Simulation summary

crystal, case, theory, remark, "E_t − E_v (+2/+1), a-Al2O3 [eV]"
V_O with added S near the a-Al2O3/a-SiO2 interface, at a depth of 0.6 Å in amorphous Al2O3 from interface 1, DFT-HSE06, one site in one model; a metastable level; includes a wider rearrangement of the stack; its depth differs with its charge; this method missed its lab check, 1.53